Calculated properties

* CuFeO(AsO4) in C2/c, #15, transition: Néel: r2SCAN linear response paramagnetic Curie temperature θp from linear-response theory -309 K, spin-wave velocity (linear response) 23.8 km/s
* CaMnAs2 in Imm2, #44: r2SCAN linear response paramagnetic Curie temperature θp from linear-response theory -2763 K
* LiCuFeF6 in P2, #3, transition: Curie: PBE+U linear response paramagnetic Curie temperature θp from linear-response theory -64 K, magnon band width W_mag (linear-response method) 88 meV, spin-wave stiffness D from linear response 39 meV Å²
* HfMnSb2 in P-3m1, transition: Curie: r2SCAN linear response paramagnetic Curie temperature θp from linear-response theory 470 K, magnon band width W_mag (linear-response method) 104 meV, spin-wave stiffness D from linear response 255 meV Å²
* molybdenum(III) chloride in R32, #155: r2SCAN linear response paramagnetic Curie temperature θp from linear-response theory -328 K
* Sr2CrRuO6 in P6_3mc, #186, transition: Curie: r2SCAN linear response paramagnetic Curie temperature θp from linear-response theory -1158 K, magnon band width W_mag (linear-response method) 250 meV
* MnCo2PdN in P4/mmm, transition: Curie: r2SCAN linear response paramagnetic Curie temperature θp from linear-response theory 944 K, magnon band width W_mag (linear-response method) 517 meV, spin-wave stiffness D from linear response 273 meV Å²
* wurtzite CoO in P63mc: r2SCAN linear response paramagnetic Curie temperature θp from linear-response theory -372 K [experimental value: CoO (Fm-3m): Curie-Weiss temperature -330 K (fcc magnetic ion lattice)]
* NbV2O6 in P4_2/mnm, #136, transition: Curie: r2SCAN linear response paramagnetic Curie temperature θp from linear-response theory 480 K, magnon band width W_mag (linear-response method) 294 meV, spin-wave stiffness D from linear response 511 meV Å²
* Fe2CoRh in Fm-3m, transition: Curie: PBE linear response paramagnetic Curie temperature θp from linear-response theory 1137 K, magnon band width W_mag (linear-response method) 927 meV
* K2CoPdF6 in P-1, #2, transition: Curie: r2SCAN linear response paramagnetic Curie temperature θp from linear-response theory -518 K, magnon band width W_mag (linear-response method) 167 meV, spin-wave stiffness D from linear response 1768 meV Å²
* YFe2Br in P-3m1, transition: Curie: LDA linear response paramagnetic Curie temperature θp from linear-response theory 914 K, magnon band width W_mag (linear-response method) 521 meV
* NiCo2FeSe4 in I-4, #82, transition: Curie: PBE linear response paramagnetic Curie temperature θp from linear-response theory -605 K, magnon band width W_mag (linear-response method) 152 meV, spin-wave stiffness D from linear response 3730 meV Å²
* MnRuAs in P-62m, #189, transition: Curie: PBE linear response paramagnetic Curie temperature θp from linear-response theory 472 K
* BaMnFeOSe2 in P21/m, transition: Néel: PBE+U linear response paramagnetic Curie temperature θp from linear-response theory -653 K, magnon band width W_mag (linear-response method) 68 meV, spin-wave velocity (linear response) 25.7 km/s
* Fe5Sn in F-43m, #216, transition: Curie: PBE linear response paramagnetic Curie temperature θp from linear-response theory 1248 K, magnon band width W_mag (linear-response method) 438 meV
* Mn2FeSe3 in P6_3/mcm, #193: r2SCAN linear response paramagnetic Curie temperature θp from linear-response theory -769 K
* CsNiF4 in Pmma: r2SCAN linear response paramagnetic Curie temperature θp from linear-response theory -92 K
* SrRu2O6 in P-31m, transition: Néel: r2SCAN linear response paramagnetic Curie temperature θp from linear-response theory -894 K, magnon band width W_mag (linear-response method) 170 meV, spin-wave velocity (linear response) 60.6 km/s
* FeCoSi in P-3m1, #164, transition: Curie: PBE linear response paramagnetic Curie temperature θp from linear-response theory 901 K, magnon band width W_mag (linear-response method) 713 meV, spin-wave stiffness D from linear response 393 meV Å²
* potassium hexachloromanganate(IV) in Fm-3m, #225: r2SCAN linear response paramagnetic Curie temperature θp from linear-response theory -23 K [experimental value: Curie-Weiss temperature -35 K (K2PtCl6 type, powder, magnetic susceptibility)]
* Cs2MnSnCl6 in Fm-3m, #225, transition: Néel: r2SCAN linear response paramagnetic Curie temperature θp from linear-response theory -20 K, magnon band width W_mag (linear-response method) 2 meV
* LaCrThN4 in I4mm: r2SCAN linear response paramagnetic Curie temperature θp from linear-response theory 461 K
* CaMnCoGe2 in P4/mmm, #123, transition: Néel: PBE linear response paramagnetic Curie temperature θp from linear-response theory 539 K